harmonic transition-state theory on optB88-vdW//rev-vdW-DF2 run on the reaction RuCl4* + AlH3* → AlH3Cl* + RuCl3* on Al/Ru-terminated RuAl(110) (remark: the same calculation in rev-vdW-DF2 missed its lab check on barriers; only an estimate, as no saddle converged; further bonds break past the saddle) finished: log₁₀(k_1/s⁻¹), forward step, per site with θ = 1 for each adsorbed reactant, T = 200 °C = 2.5, log₁₀(k_1/s⁻¹), forward step, per site with θ = 1 for each adsorbed reactant, T = 300 °C = 4.4, log₁₀(k_1/s⁻¹), forward step, per site with θ = 1 for each adsorbed reactant, T = 400 °C = 5.7, base-10 logarithm of the per-site reverse rate constant in s⁻¹ at 300 °C and unit coverages = 10.1
ωB97M-V/SMD//B3LYP-D4 run on second transition state in the aqueous cleavage of the Si-O bond of SiF3-OSn(OH)3 (a cluster model of a silicate of Sn) by HF2⁻, 3 further explicit waters, etchant at 1 mol/L, associative path; at this point: 2 H transfers finished: Si–O(leaving group) Wiberg bond index = 0.69, intrinsic atomic orbital (IAO) charge on the Si center = 2.04 e, IAO charge on the leaving O = -0.93 e
ωB97X-D3(BJ) run on saddle point for the gas-phase HfCl2I2 + HI → HfClI3 + HCl protonolysis reaction, singlet-state reaction finished: r(Hf–Cl) for the bond being broken = 2.53 Å, MBO of the breaking Hf–Cl bond = 0.68, r(H–I) for the bond being broken = 1.83 Å, MBO of the breaking H–I bond = 0.54, forming Hf–I bond length = 2.93 Å, Mayer bond order (MBO) of the Hf–I bond being formed = 0.59
DD-r²SCAN + one-dimensional multiphonon theory with HSE06 coupling run on quartz (silica) (P3221, no. 154), interstitial boron atom, spin-polarized, total moment 0 μB at charge state +1 and 1 μB at charge state 0, not the lowest-energy structure but a metastable one at charge state 0 (remark: one charge is never the lowest (negative U); from an extrapolated curve; near or past the s-wave limit, so it only shows fast capture; such values missed their lab check badly, and real capture can be far faster) finished: direct nonradiative multiphonon electron capture cross section at T = 300 K, initial charge state +1 = 2.8e-13 cm²
HSE06 on r²SCAN geometries run on Ga2O3 in the amorphous phase, Ga atom (bonded to 4 O at 1.84 to 1.90 Å) (the lower in coupling of 2 such), melt-quench model no. 7, without defects (remark: such values missed their lab check; a learned potential made the glass; the sign means little, as η is near 1) finished: C_Q(⁷¹Ga) = -15.2 MHz
harmonic transition-state theory on r²SCAN+rVV10//rev-vdW-DF2 run on breakdown of CH3OH* into CH3* and OH* on an Mo(110) surface carrying a preadsorbed Cl layer of 5.3 atoms per nm², slab area 1.12 × 10⁻¹⁴ cm² per cell (remark: the same calculation in rev-vdW-DF2 missed its lab check on clean surfaces' barriers; a structure isn't fully relaxed; a lower path, on which other bonds change too, may exist) finished: log10 of the rate constant of the forward reaction in s⁻¹ at 200 °C = 1.8, log10 of the rate constant of the forward reaction in s⁻¹ at 300 °C = 3.9, log10 of the rate constant of the forward reaction in s⁻¹ at 400 °C = 5.4, decadic logarithm of the reactive sticking coefficient at 300 °C in the absence of blocking by the layer = -6.5
r²SCAN molecular dynamics run on aluminum fluoride, PKA on the F sublattice, α-AlF3, 2 Al neighbours, 176-atom supercell at 0 K, PKA ≈3° off a bond axis pointing away from that neighbour, 29° from the closest bond direction, 57° from c, impact parameter 0.8 Å with the F atom 5.0 Å ahead, single trajectory at E_PKA = 39.1 eV finished: ΔE_pot at 342.76 fs (relative to the pristine crystal) = 13.52 eV
DFT-r2SCAN run on 3C-silicon carbide (F-43m, no. 216), defect pair of a carbon antisite on the silicon site and oxygen substituting for carbon, 3C polytype, charge +2, C3v symmetry, local vibrational mode: the only one, 2-fold degenerate (remark: may lie within the host's longitudinal optical band) finished: harmonic vibrational frequency shift on substituting ¹³C for the defect's ¹²C = -20.0 cm-1
HISS run on an O vacancy with added 2 H near the interface of La-doped HfO2/SiO2 on Si(001), 0.2 Å into the amorphous HfO2 from interface 2, the first interface of SiO2 with HfO2 (remark: one site in one model; the same calculation in HSE06 missed its lab check) finished: Fermi energy relative to the Si VBM at which charge states +2 and 0 are equally stable = 1.21 eV
r²SCAN with HSE06 band edges run on trigonal yttrium oxyfluoride, bromine substituting for oxygen, best-case growth conditions for incorporation, μ_Br = -3.09 eV and μ_O = -6.61 eV with the elemental standard states as zero (remark: not converged with the cell's size; not checked against measurements) finished: charge-state +1 formation energy (E_F at the VB maximum) = -1.50 eV, charge-state -1 formation energy (E_F at the VB maximum) = 9.92 eV, defect formation enthalpy with the Fermi energy at midgap = 1.82 eV
DFT-HSE06 run on an N dangling bond (backed by three Ga) with added F near the interface of Al2SiO5 on GaN(0001), 1.2 Å into the GaN from interface 2, the N face, (000-1), of GaN against Al2SiO5 (remark: one site in one model; the site was built around H, so may be tight; a lower structure may be missing; not checked against measurements) finished: binding energy of F referenced to interstitial F (5.1 Å into GaN), Fermi energy at the VBM of GaN, positive = bound = 3.85 eV
HSE06 ΔSCF on r²SCAN geometries run on a-InGaO (In:Ga = 3:1), Ga atom (neighbours O at 1.83, 1.91, 1.93, 1.96 and 2.16 Å; nearest metal In at 3.13 Å; 2.69 Å from the defect) at interstitial H (charge +1; as a hydroxyl; nearest metals In at 2.6 Å, Ga at 2.6 Å, Ga at 2.7 Å, In at 2.9 Å and In at 2.9 Å) (remark: not checked against measurements; a learned potential made the glass; without the cell's charged background, about 0.2 eV higher per unit of positive charge) finished: ΔE_B(Ga 2p) with respect to the pristine-film Ga average = 0.13 eV